Simulation summary

When the reaction Ta(CH3)2Cl* → Ta(CH3)2* + Cl* on N-terminated ε-TaN(10-11) is calculated with optB88-vdW//rev-vdW-DF2 (remark: the same calculation in rev-vdW-DF2 missed its lab check), the activation energy from the adsorbed reactant is 0.22 eV.

We ran optB88-vdW//rev-vdW-DF2 on the reaction AlH(N(CH3)3)* → AlH* + N(CH3)3* on Al-terminated Al3Ta(110) (remark: the same calculation in rev-vdW-DF2 missed its lab check) and found that its activation energy from the adsorbed reactant is 0.66 eV.

When Br atom transfer from adsorbed SiBr₂ to the Si-terminated C54-TiSi₂(111) surface, leaving SiBr* is calculated with optB88-vdW//rev-vdW-DF2 (remark: the same calculation in rev-vdW-DF2 missed its lab check), the activation energy from the adsorbed reactant is 0.50 eV and the apparent activation barrier, referenced to the gas-phase reactant is -1.49 eV.

We ran rev-vdW-DF2 on *CH₃CCHCCH₂ → *CH₂CCHCCH₂ + *H on theta-CuAl₂(001) (Al-terminated) (remark: this method missed its lab check) and found that its activation energy from the adsorbed reactant is 1.03 eV.

We ran rev-vdW-DF2 on the reaction Al(CH3CH(CH2)CH3)2(EtCp)* → Al(CH3CH(CH2)CH3)(EtCp)* + CH3CH(CH2)CH3* on Al/Ir-terminated IrAl(110) (remark: this method missed its lab check; only an estimate, as no saddle converged) and found that its activation energy from the adsorbed reactant is 0.56 eV and its apparent activation barrier, referenced to the gas-phase reactant is -2.80 eV.

When the splitting of surface-bound SiCl₃N(C(CH₃)(NCH₃))(CH₃) into surface-bound SiCl₂N(C(CH₃)(NCH₃))(CH₃) and one chlorine adatom on the Ni-terminated (100) face of δ-phase Ni₂Si (unit cell with b < a < c) is calculated with optB88-vdW//rev-vdW-DF2 (remark: the same calculation in rev-vdW-DF2 missed its lab check; a lower, chelated state may have been missed; DFT didn't follow the whole path), the activation energy from the adsorbed reactant is 0.38 eV.

We ran rev-vdW-DF2 on the reaction Co(tmeda)Cl* → Co(tmeda)* + Cl* on Al/Co-terminated CoAl(110) (tmeda: tetramethylethylenediamine) (remark: this method missed its lab check; the program warned about an electronic state) and found that its activation energy from the adsorbed reactant is 0.04 eV.

When the reaction cyclo[CH2CH2CH2CH2CH2]* → cyclo[CH2CH2CH2CH2CH]* + H* on N/Ti-terminated TiN(100) is calculated with RPBE//rev-vdW-DF2 (remark: the reactant is unbound in this method, so this means little), the activation energy from the adsorbed reactant is 1.68 eV.